First-principles data

Within LDA, a 2D sheet of bismuth sulfide (remark: doubtful) is found to have a harmonic average of the effective mass of holes over crystal directions of 0.835 mₑ.